Task: estimate the r2SCAN+U result for Ag6CoF12 [P-1].
Answer: D(E<sub>F</sub>) 0.36 per eV per atom

Task: estimate the r²SCAN result for Au<sub>8</sub>In<sub>2</sub>Al<sub>3</sub> [No. 65].
Answer: D(E<sub>F</sub>) 0.30 per eV per atom

Q: What does r²SCAN give for La<sub>2</sub>Mg<sub>16</sub>In [No. 160]?
A: The D(E<sub>F</sub>) is 0.29 per eV per atom.

Task: estimate the r²SCAN result for Li<sub>2</sub>Ce<sub>2</sub>Ge<sub>3</sub> [No. 63].
Answer: D(E<sub>F</sub>) 0.32 per eV per atom

Task: estimate the r²SCAN result for Hf<sub>2</sub>Au<sub>6</sub>Ga [No. 12].
Answer: D(E<sub>F</sub>) 0.26 per eV per atom

Task: estimate the r²SCAN result for Zr<sub>6</sub>AgO [No. 2].
Answer: D(E<sub>F</sub>) 0.85 per eV per atom

Task: estimate the r²SCAN result for manganese [No. 12].
Answer: D(E<sub>F</sub>) 0.65 per eV per atom

Task: estimate the r²SCAN result for LaZr2Si4 [Immm].
Answer: D(E<sub>F</sub>) 0.39 per eV per atom

Task: estimate the r²SCAN result for SrPd<sub>2</sub>Sb [No. 33].
Answer: D(E<sub>F</sub>) 0.25 per eV per atom

Q: What does r2SCAN+U+rVV10 give for Rb2NiI5 [I4mm]?
A: The D(E<sub>F</sub>) is 0.086 per eV per atom.

Task: estimate the r2SCAN+U+rVV10 result for CsLi<sub>2</sub>Cu<sub>2</sub>Br<sub>6</sub> [No. 12].
Answer: D(E<sub>F</sub>) 0.11 per eV per atom

Task: estimate the r²SCAN result for MgAg<sub>5</sub> [No. 155].
Answer: D(E<sub>F</sub>) 0.28 per eV per atom

Task: estimate the r²SCAN result for ZrPd<sub>3</sub>Au<sub>2</sub> [No. 65].
Answer: D(E<sub>F</sub>) 0.32 per eV per atom

Task: estimate the r2SCAN+U result for Cu<sub>3</sub>Ir<sub>4</sub>O<sub>12</sub> [No. 204].
Answer: D(E<sub>F</sub>) 0.42 per eV per atom

Task: estimate the r²SCAN result for V<sub>3</sub>Co<sub>2</sub>Pt<sub>3</sub> [No. 47].
Answer: D(E<sub>F</sub>) 0.71 per eV per atom

Task: estimate the r²SCAN result for Pt<sub>2</sub>TaAl [No. 123].
Answer: D(E<sub>F</sub>) 0.58 per eV per atom